At the r2SCAN level, monoclinic Mo$_3$W$_6$Nb$_2$ (C2/m) shows an elastic constant (C11) of 418 GPa, an elastic constant (C12) of 195 GPa, an elastic constant (C13) of 206 GPa, an elastic constant (C22) of 446 GPa, an elastic constant (C23) of 199 GPa and an elastic constant (C33) of 432 GPa.

According to r2SCAN, monoclinic TiHfCa$_2$P$_4$ (P2/m) has an elastic constant (C44) of 72.2 GPa, an elastic constant (C55) of 71.6 GPa, an elastic constant (C66) of 58.9 GPa, an elastic constant (C15) of -22.4 GPa, an elastic constant (C25) of 22.9 GPa and an elastic constant (C35) of 0.1 GPa.

At the r2SCAN level, monoclinic BiY$_3$O$_3$ (C2/m) shows an elastic constant (C44) of 45.5 GPa, an elastic constant (C55) of 48.7 GPa, an elastic constant (C66) of 51.2 GPa, an elastic constant (C15) of 8.8 GPa, an elastic constant (C25) of 5.0 GPa and an elastic constant (C35) of -10.5 GPa.

At the r2SCAN level, orthorhombic In$_2$Au$_2$Ba (Pnma) shows an elastic constant (C11) of 92.0 GPa, an elastic constant (C12) of 38.1 GPa, an elastic constant (C13) of 48.9 GPa, an elastic constant (C22) of 90.4 GPa, an elastic constant (C23) of 51.2 GPa and an elastic constant (C33) of 74.5 GPa.

According to r2SCAN, triclinic AlKAs$_2$O$_7$ (P$\bar{1}$) has an elastic constant (C44) of 46.2 GPa, an elastic constant (C55) of 37.9 GPa, an elastic constant (C66) of 46.0 GPa, an elastic constant (C14) of 2.2 GPa, an elastic constant (C15) of 4.7 GPa and an elastic constant (C16) of 2.7 GPa.

At the r2SCAN level, NbNi8RhAl2 (P4/mmm) shows an elastic constant (C11) of 319 GPa, an elastic constant (C12) of 160 GPa, an elastic constant (C13) of 176 GPa, an elastic constant (C33) of 269 GPa, an elastic constant (C44) of 149 GPa and an elastic constant (C66) of 127 GPa.

According to r2SCAN, CaCu3Zn2 (P6/mmm) has an elastic constant (C11) of 133 GPa, an elastic constant (C12) of 53.1 GPa, an elastic constant (C13) of 73.5 GPa, an elastic constant (C33) of 169 GPa and an elastic constant (C44) of 46.5 GPa.

At the r2SCAN level, monoclinic Ag$_2$PtBa$_6$ (P2$_1$/c) shows an elastic constant (C46) of -0.4 GPa.